Computed values

We ran LAK on r²SCAN geometries on an O atom (bonded to 1 In, 1 Ga and 1 Zn; 2.90 Å from the defect) at an O vacancy holding two H (charge +2; as one H on metal and a hydroxyl; the missing O was bonded to 2 In, 1 Ga and 1 Zn; nearest metals Ga at 1.7 Å, Zn at 2.0 Å, In at 2.6 Å, In at 2.9 Å and Ga at 3.1 Å) in amorphous InGaZnO4 of low density (5.53 g/cm³) (remark: such values missed their lab check; a learned potential made the glass) and found that its ¹⁷O quadrupolar coupling constant C_Q is 5.25 MHz.
When an O atom (bonded to 2 In and 2 Zn; to 3 In and 1 Zn without the defect; 2.85 Å from the defect) at interstitial H (charge -1; as a hydroxyl; nearest metals In at 2.5 Å, In at 2.6 Å, Zn at 2.6 Å, Zn at 2.7 Å and In at 2.9 Å) in amorphous phase of In-Ga-Zn-O with 5:1:6 cation stoichiometry is calculated with HSE06 on r²SCAN geometries (remark: such values missed their lab check; a learned potential made the glass; it may ionize in a larger cell; metals trap two of the electrons, and in HSE06 such forms are almost never as stable as charge +1; includes a lasting rearrangement of the glass), the ¹⁷O quadrupolar coupling constant C_Q is -3.22 MHz.
When an O atom (bonded to 2 In and 1 Ga; to 3 In and 1 Ga without the defect; 2.33 Å from the defect) at an O vacancy (charge 0; the missing O was bonded to 2 In and 1 Ga; nearest metals Ga at 1.6 Å, In at 1.9 Å, In at 2.6 Å, In at 3.5 Å and In at 3.7 Å) in amorphous In-Ga-Zn oxide (In:Ga:Zn = 3:1:1) is calculated with HSE06 on r²SCAN geometries (remark: such values missed their lab check; a learned potential made the glass; it may ionize in a larger cell), the ¹⁷O quadrupolar coupling constant C_Q is 4.14 MHz.
When an O atom (bonded to 3 In at 2.07 to 2.13 Å) in amorphous phase of In-Ga-Zn-O with 2:1:2 cation stoichiometry (defect-free, melt-quenched sample 4) is calculated with LAK on r²SCAN geometries (remark: such values missed their lab check; a learned potential made the glass; the sign means little, as η is near 1), the ¹⁷O quadrupolar coupling constant C_Q is -4.70 MHz.
When an O atom (bonded to 2 In and 1 Ga at 1.79 to 2.21 Å) in amorphous phase of In-Ga-Zn-O with 1:2:1 cation stoichiometry (defect-free, melt-quenched sample 3) is calculated with r2SCAN (remark: such values missed their lab check; a learned potential made the glass), the ¹⁷O quadrupolar coupling constant C_Q is 3.95 MHz and the EFG tensor asymmetry is 0.89.
When an O atom (bonded to 2 In, 1 Ga and 1 Zn; 3.04 Å from the defect) at an O vacancy holding one H (charge +1; as H on metal; the missing O was bonded to 3 In; nearest metals In at 2.0 Å, In at 2.5 Å, Zn at 2.8 Å, In at 2.9 Å and In at 3.3 Å) in amorphous phase of In-Ga-Zn-O with 4:2:3 cation stoichiometry is calculated with r2SCAN (remark: such values missed their lab check; a learned potential made the glass), the ¹⁷O quadrupolar coupling constant C_Q is 2.79 MHz and the EFG tensor asymmetry is 0.68.
We ran HSE06 on r²SCAN geometries on an O atom (bonded to 3 In and 1 Zn; 2.72 Å from the defect) at interstitial H (charge +1; as a hydroxyl; nearest metals In at 2.3 Å, Zn at 2.5 Å, In at 2.6 Å, In at 2.6 Å and In at 2.9 Å) in non-crystalline In-Zn oxide of metal composition In:Zn = 1:1 (remark: such values missed their lab check; a learned potential made the glass) and found that its ¹⁷O quadrupolar coupling constant C_Q is 1.59 MHz.
When an O atom (bonded to 1 In, 1 Ga and 1 Zn at 1.81 to 2.13 Å) in amorphous phase of In-Ga-Zn-O with 2:1:1 cation stoichiometry (defect-free, melt-quenched sample 6) is calculated with r²SCAN with semicore states (remark: such values missed their lab check; a learned potential made the glass), the ¹⁷O quadrupolar coupling constant C_Q is 4.01 MHz.
We ran HSE06 on r²SCAN geometries on an O atom (bonded to 2 Ga and 2 Zn; 3.57 Å from the defect) at an O vacancy (charge +2; the missing O was bonded to 2 In and 1 Ga; nearest metals Ga at 2.0 Å, Ga at 2.4 Å, In at 2.4 Å, In at 3.0 Å and Ga at 3.0 Å) in amorphous phase of In-Ga-Zn-O with 1:3:2 cation stoichiometry (remark: such values missed their lab check; a learned potential made the glass; includes a lasting rearrangement of the glass) and found that its ¹⁷O quadrupolar coupling constant C_Q is 2.09 MHz.
We ran r2SCAN on an O atom (bonded to 2 Ga at 1.80 to 1.83 Å) in non-crystalline In-Ga oxide of metal composition In:Ga = 1:1 (defect-free, melt-quenched sample 4) (remark: such values missed their lab check; a learned potential made the glass) and found that its ¹⁷O quadrupolar coupling constant C_Q is -5.54 MHz and its EFG tensor asymmetry is 0.74.
When an O atom (bonded to 1 In and 2 Ga; 2.54 Å from the defect) at interstitial H (charge -1; as a hydroxyl; nearest metals In at 2.6 Å, In at 2.6 Å, In at 2.8 Å, Zn at 3.1 Å and In at 3.2 Å) in amorphous In-Ga-Zn oxide (In:Ga:Zn = 2:2:1) is calculated with LAK on r²SCAN geometries (remark: such values missed their lab check; a learned potential made the glass; metals trap two of the electrons, and in HSE06 such forms are almost never as stable as charge +1; includes a lasting rearrangement of the glass), the ¹⁷O quadrupolar coupling constant C_Q is 4.54 MHz.
We ran HSE06 on r²SCAN geometries on an O atom (bonded to 1 In, 1 Ga and 2 Zn at 1.90 to 2.38 Å) in amorphous phase of In-Ga-Zn-O with 2:1:3 cation stoichiometry (defect-free, melt-quenched sample 2) (remark: such values missed their lab check; a learned potential made the glass) and found that its ¹⁷O quadrupolar coupling constant C_Q is -3.01 MHz.
We ran r2SCAN on an O atom (bonded to 2 Ga and 1 Zn; 2.97 Å from the defect) at an O vacancy (charge 0; the missing O was bonded to 2 Ga and 1 Zn; nearest metals Zn at 1.6 Å, Ga at 1.6 Å, Ga at 2.7 Å, Zn at 3.7 Å and Ga at 3.7 Å) in non-crystalline Ga-Zn oxide of metal composition Ga:Zn = 1:1 (remark: such values missed their lab check; a learned potential made the glass) and found that its ¹⁷O quadrupolar coupling constant C_Q is 6.46 MHz and its EFG tensor asymmetry is 0.37.
When an O atom (bonded to 1 Ga and 3 Zn; to 1 Ga and 2 Zn without the defect; 3.61 Å from the defect) at an O vacancy (charge +2; the missing O was bonded to 1 Ga and 3 Zn; nearest metals Zn at 2.3 Å, Zn at 2.4 Å, Ga at 2.7 Å, Zn at 2.7 Å and Zn at 3.2 Å) in non-crystalline Ga-Zn oxide of metal composition Ga:Zn = 1:5 is calculated with HSE06 on r²SCAN geometries (remark: such values missed their lab check; a learned potential made the glass; the sign means little, as η is near 1), the ¹⁷O quadrupolar coupling constant C_Q is -3.47 MHz.
When an O atom (bonded to 1 In and 2 Ga; 2.88 Å from the defect) at an O vacancy holding two H (charge +2; as one H on metal and a hydroxyl; the missing O was bonded to 2 In and 2 Ga; nearest metals Ga at 2.0 Å, In at 2.2 Å, Ga at 2.2 Å, In at 2.7 Å and Ga at 3.4 Å) in non-crystalline In-Ga oxide of metal composition In:Ga = 3:1 is calculated with r2SCAN (remark: such values missed their lab check; a learned potential made the glass), the ¹⁷O quadrupolar coupling constant C_Q is 4.83 MHz and the EFG tensor asymmetry is 0.40.
When an O atom (bonded to 2 In and 2 Ga at 1.94 to 2.21 Å) in non-crystalline In-Ga oxide of metal composition In:Ga = 1:2 (defect-free, melt-quenched sample 1) is calculated with HSE06 on r²SCAN geometries (remark: such values missed their lab check; a learned potential made the glass), the ¹⁷O quadrupolar coupling constant C_Q is 1.90 MHz.
We ran r2SCAN on an O atom (bonded to 1 In, 1 Ga and 1 Zn; 3.72 Å from the defect) at an O vacancy (charge +2; the missing O was bonded to 1 In, 1 Ga and 2 Zn; nearest metals In at 2.3 Å, Zn at 2.4 Å, Zn at 2.5 Å, Ga at 3.1 Å and Zn at 3.2 Å) in amorphous phase of In-Ga-Zn-O with 4:1:1 cation stoichiometry (remark: such values missed their lab check; a learned potential made the glass; includes a lasting rearrangement of the glass) and found that its ¹⁷O quadrupolar coupling constant C_Q is 5.26 MHz and its EFG tensor asymmetry is 0.43.
We ran r2SCAN on an O atom (bonded to 3 Ga; 3.68 Å from the defect) at interstitial H (charge -1; as a hydroxyl; nearest metals Ga at 2.4 Å, Ga at 2.5 Å, Ga at 2.5 Å, Ga at 2.6 Å and Ga at 2.7 Å) in amorphous form of Ga$_{2}$O$_{3}$ (remark: such values missed their lab check; a learned potential made the glass; metals trap two of the electrons, and in HSE06 such forms are almost never as stable as charge +1; includes a lasting rearrangement of the glass) and found that its ¹⁷O quadrupolar coupling constant C_Q is 3.98 MHz and its EFG tensor asymmetry is 0.08.
We ran r2SCAN on an O atom (bonded to 1 Ga and 2 Zn at 1.82 to 1.96 Å) in non-crystalline Ga-Zn oxide of metal composition Ga:Zn = 1:2 (defect-free, melt-quenched sample 1) (remark: such values missed their lab check; a learned potential made the glass) and found that its ¹⁷O quadrupolar coupling constant C_Q is 4.53 MHz and its EFG tensor asymmetry is 0.62.
When an O atom (bonded to 4 In; 3.24 Å from the defect) at an O vacancy holding one H (charge -1; as H on metal; the missing O was bonded to 3 In; nearest metals In at 2.1 Å, In at 2.2 Å, In at 2.3 Å, In at 2.6 Å and In at 3.6 Å) in amorphous In-Ga-Zn oxide (In:Ga:Zn = 10:1:1) is calculated with LAK on r²SCAN geometries (remark: such values missed their lab check; a learned potential made the glass; it may ionize in a larger cell; metals trap two of the electrons, and in HSE06 such forms are almost never as stable as charge +1), the ¹⁷O quadrupolar coupling constant C_Q is -2.51 MHz.